{"formula": "insertion of GaH into the H3C–SiH3 bond", "xc": "CCSD(T) at the basis limit", "insertion barrier height [kJ/mol]": 142.44, "net energy change from reactants to products [kJ/mol]": -62.87}
{"formula": "S_Ge at the a-Ti0.50(Si,Ge)0.50/Si0.5Ge0.5 contact (plane 4, site 5, 1 Ge + 3 Si neighbours, wide sample 3)", "xc": "r²SCAN", "volume change on adding the dopant [Å3]": -10.5, "residual energy after dopant removal [eV]": 0.00064, "absolute residual volume change after dopant removal [Å3]": 0.16}
{"formula": "sample 2 of the contact of amorphous Ti0.33Si0.67 on silicon with Si replaced by In at plane 4, site 1 (4 Si neighbours)", "xc": "a tunnelling model on HSE06 + spin-orbit coupling", "log10(ρc [Ω·cm²])": -9.23}
{"formula": "Σ19(331) Rh grain boundary with Si at interstitial site 2, B at interstitial site 3, B at the loose substitutional site and Si at the tight substitutional site in a 2-fold supercell", "xc": "r²SCAN", "energy of segregation per defect [eV]": -0.45, "GB energy [J/m^2]": 0.35, "GB excess volume [Å]": 1.46, "specific grain boundary resistance [fΩ m²]": 0.877}
{"formula": "O/Rh/Rh/Os(0001)", "xc": "the mean of r²SCAN and BEEF-vdW", "adsorption energy E_ads of O at 1/4 monolayer [eV]": -2.21, "oxygen adsorption energy for the coverage step from 1/4 to 1/2 ML [eV]": -1.54, "energy of adsorption of additional oxygen from 1/2 up to 1 monolayer coverage [eV]": -0.88, "energy cost of switching the first and second atomic layers with O on the surface [eV atom⁻¹]": 0.00}
{"formula": "As for Si in plane 2 (site 7, with 2 Ti and 4 Si as neighbours) at a contact of amorphous Ti0.50Si0.50 on Si, wide sample 1", "xc": "r²SCAN (our DFT code, on VASP's structure, k points: 3)", "segregation energy ΔE_seg vs. bulk [eV]": -0.55, "ΦBn shift [eV]": -0.079}
{"formula": "Cu Σ11(113) GB in a 2× supercell with a loose-site vacancy and S substituting for Cu at the tight site", "xc": "LDA (CP2K, on a learned potential's structure, mesh ang: 28, transmission mesh ang: 130)", "specific grain boundary resistance [fΩ m²]": 0.835}
{"formula": "Si⁰→Si²⁺→O migration step of Ga in the Si(001)/SiO2 interface structure (entry 32 of model A, with Si–Si = 2.36 Å and ∠(Si–O–Si) = 142°)", "xc": "r²SCAN (VASP, relaxed, repeats: 2x1x1, spin orbit: False)", "site energy difference (final site minus initial site) [eV]": -0.440}
{"formula": "oxygen on a monolayer of Re on Cu on Re(0001)", "xc": "the mean of r²SCAN and BEEF-vdW", "adsorption energy E_ads of O at 1/4 monolayer [eV]": -3.57, "oxygen adsorption energy for the coverage step from 1/4 to 1/2 ML [eV]": -3.53, "energy of adsorption of additional oxygen from 1/2 up to 1 monolayer coverage [eV]": -3.04, "adsorbate-induced work function change at 1/4 ML [eV]": -0.13, "surface-normal vibrational wavenumber of O at 1/4 ML [cm^-1]": 511, "energy cost of switching the first and second atomic layers with O on the surface [eV atom⁻¹]": -0.072}
{"formula": "Σ9(221) GB in Mo (model 2)", "xc": "r²SCAN (CP2K, on a learned potential's structure, mesh ang: 28, transmission mesh ang: 130)", "specific grain boundary resistance [fΩ m²]": 0.909}
{"formula": "insertion of GeHF into the H3Si–NH2 bond", "xc": "MP2 (Psi4)", "complex binding energy [kJ/mol]": 74.36, "insertion barrier height [kJ/mol]": 37.63, "net energy change from reactants to products [kJ/mol]": -85.43}
{"formula": "O2 on W(110) precovered with 1/4 ML O", "xc": "r²SCAN (our DFT code)", "activation barrier for dissociation of O2 [eV]": 0.00, "E_ads(O2, dissociative) [eV]": -8.36, "work function before O2 adsorption [eV]": 4.81}